Calculated properties

Crystal; System; Method; Remark; Result
amorphous SiO2 film surface with an areal OH density of 4.1/nm²; "HfCl4 adsorbed on a full inhibitor layer of phenol (bound by phenol + OH* → C6H5O* + H2O; 4.1 per nm²), less one molecule per cell,, A = 1.45 nm², P = 10 Pa"; transition-state theory on rev-vdW-DF2//r²SCAN+rVV10; "not checked against measurements; one patch of a glass that a learned potential made; the slab has a lower form; with estimated vibrations"; lg θeq for molecular adsorption at 250 °C, with no reactions considered -8.4
Cu(111) (clean surface); "bis(cyclopentadienyl)dimethylhafnium adsorbed on a full inhibitor layer of aniline (bound by aniline → C6H6N* + ½ H2; 5.4 per nm²), less one molecule per cell,, A = 1.48 nm², P = 10 Pa"; transition-state theory on r²SCAN+rVV10; "not checked against measurements; with estimated vibrations"; lg θeq for molecular adsorption at 250 °C, with no reactions considered -9.4
bare TiN(100); "MoO2Cl2 adsorbed on a full inhibitor layer of methanethiol (bound by MeSH → CH3S* + ½ H2; 6.2 per nm²), 1.78 nm² cell, gas at 10 Pa"; transition-state theory on optB88-vdW//r²SCAN+rVV10; "not checked against measurements; it binds more strongly between the inhibitors; its electronic state is in doubt; rates may be too high at low temperature; with estimated vibrations"; lg θeq for molecular adsorption at 400 °C, with no reactions considered -8.8
amorphous HfO2 with 6.7 OH per nm²; "tetrakis(dimethylamido)hafnium adsorbed on a full inhibitor layer of p-toluidine (bound by toluidine + OH* → C7H8N* + H2O; 4.2 per nm²), 1.19 nm² cell, gas at 10 Pa"; transition-state theory on HSE06-D3(BJ)//r²SCAN+rVV10; "not checked against measurements; one patch of a glass that a learned potential made; with estimated vibrations"; lg θeq for molecular adsorption at 250 °C, with no reactions considered -9.2